Simulation summary

CrSiO5 (Cmc21), (010) surface, no spin / r2SCAN+rVV10 / surface energy: 0.18 J/m²
cubic Ag$_{2}$BeCl$_{4}$ (Fd$\bar{3}$m) / PBE0 / cell volume per atom: 21.2 Å^3/atom
tetragonal BaNiS$_{2}$ (P4/nmm) / GGA-PBE / E$_{f}$: -1.23 eV atom⁻¹
tetragonal CaLaRh$_{2}$Ge$_{2}$ (P4/nmm) / r²SCAN / total magnetic moment per atom: 0.00 μB/atom
GaInAs2 on Ga3InAs4 at +0% strain, cation first / GGA-PBEsol / barrier layer strain (absolute value): 1.82 %
Zr3Nb2Ga4 (P63/mcm), (0001) surface / r²SCAN / surface energy: 2.08 J/m²
rhombohedral Li$_{4}$NCl (R$\bar{3}$m), sulfur-for-chlorine substitution / r2SCAN, against HSE06's band edges / donor transition level below the conduction band minimum: 2.84 eV / acceptor level above the VBM: 0.57 eV / trap depth of the deepest defect level, relative to the nearest band edge: 0.57 eV
Si: the Si(001) surface with 1 Cl, 1 P and 4 H added, structure 24314c / our DFT code (PBEsol) / energy referenced to the starting point: -4.22 eV
L21 Ni$_{2}$MnAl / r²SCAN / total magnetic moment per atom: 1.20 μB/atom
delafossite AgLuO2 (R-3m) / r²SCAN / cell volume per atom: 15.6 Å^3/atom
HO-Si-CH$_{2}$-Si(NH)-NH$_{2}$ dimer structure at ε = −1% / r2SCAN ΔSCF with a full core hole / O 1s chemical shift: -0.67 eV / N 1s chemical shift: 0.44 eV / Si 2p binding energy shift of the left atom: 1.19 eV / Si 2p binding energy shift of the right atom: 1.31 eV
(010)-oriented orthorhombic BaYSnS surface (Cmcm) / r²SCAN / workfunction: 1.30 eV
monoclinic ZnBeAlF$_{7}$ (P2$_{1}$/m) / r²SCAN / energy relative to competing phases: 38 meV atom⁻¹
HfW2O8 (P-3m1), (0001) surface, against: GaAs / band alignment in G0W0 (on r2SCAN's bands) / E$_{vac}$ − E$_{VBM}$ at the G0W0 level: 10.53 eV / G0W0 electron affinity: 4.50 eV / ΔE$_{c}$ relative to GaAs (G0W0): -0.34 eV / G0W0 valence band offset (hole barrier) from GaAs: 4.80 eV / minimum carrier injection barrier from GaAs in G0W0: -0.34 eV
WS2: monolayer WS2 with 1 S and 3 H added, structure 55f486 / r²SCAN / energy referenced to the starting point: -2.09 eV
rhombohedral Mg$_{6}$MoH$_{12}$ (R$\bar{3}$) / r2SCAN+rVV10 / E$_{f}$: -0.22 eV atom⁻¹
threefold vacancy beside Sc in HfO2 at Δμ(O) = −2.6 eV / our DFT code (r2SCAN, Freysoldt) / first-electron relaxation energy: 1.06 eV / optical trap energy of the first electron: 2.55 eV / E$_{b}$: 0.863 eV
WC/HfO$_{2}$/SiO$_{2}$ (t_HfO$_{2}$ = 2.6 nm, t_SiO$_{2}$ = 0.7 nm) / our DFT code (PBE) / threshold voltage V$_{th}$: -0.113 V / log10(J$_{G}$): -5.41 A/cm² / channel carrier density n$_{s}$: 11.4 10¹²/cm² / EWF: 4.10 eV / ideal work of adhesion: 1.86 J/m²
cation-first junction between Al$_{3}$GaSb$_{4}$ and underlying GaSb held at +0% strain / our DFT code (r2SCAN) (remark: positive if it keeps its carrier in the second material) / valence-band offset ΔE$_{v}$: 0.259 eV / CBM offset: 0.0471 eV
K3ScBr6 (C2) / HSE / computed E$_{gap}$: 4.87 eV
NdNi2SnSb (P4/nmm) / r²SCAN (remark: 4f moments left out) / total magnetic moment per atom: 0.00 μB/atom
SrPtP (P21/c) / r²SCAN / total magnetic moment per atom: 0.00 μB/atom
cubic Li$_{2}$PtPb (F$\bar{4}$3m) / r2SCAN+rVV10 / total magnetic moment per atom: 0.00 μB/atom
ZnTe with 20% CdTe, doped with 10^18.9 cm⁻³ Li, grown at 950 °C with anion share 1 / VASP (PBEsol) (remark: in holes, at the solubility limit) / log10 of the maximum achievable doping in cm⁻³: 20.12